{"compound": "cubic NbV3Fe4Sb4", "space_group": "P-43m", "method": "DFT (LDA)", "theoretical band gap [eV]": 0.16}
{"compound": "ZnTe", "space_group": "F-43m", "system": "at 3 GPa", "method": "mBJ+SOC", "theoretical band gap [eV]": 2.48, "observed": "ZnTe (F-43m) at ambient pressure: band gap 2.3 eV (bulk)"}
{"compound": "tetragonal TiTaGe2", "space_group": "P4mm", "method": "DFT (PBE)", "theoretical band gap [eV]": 0.00}
{"compound": "L12 AuPd3", "method": "DFT (r2SCAN)", "theoretical band gap [eV]": 0.00}
{"compound": "2H-SiC", "space_group": "P63mc", "system": "+4.5% biaxial strain in the (10-10) plane, other dimensions held", "method": "DFT (PBEsol)", "theoretical band gap [eV]": 1.95, "observed": "unstrained SiC (2H, P63mc): band gap 3.2 eV"}
{"compound": "rock-salt LaP", "system": "at 8 GPa", "method": "BLYP", "theoretical band gap [eV]": 0.00}
{"compound": "cubic BaO", "space_group": "Fm-3m", "system": "on the lattice of SrO", "method": "GLLB-SC", "theoretical band gap [eV]": 2.88, "observed": "unstrained BaO (NaCl structure, Fm-3m): band gap 3.98 eV (2 K, direct, at X)"}
{"compound": "KTaO3", "space_group": "Pm-3m", "system": "-1.5% uniaxial strain along [001]", "method": "HSE06@PBE", "theoretical band gap [eV]": 3.92, "observed": "unstrained KTaO3 (Pm-3m): band gap 3.4 eV"}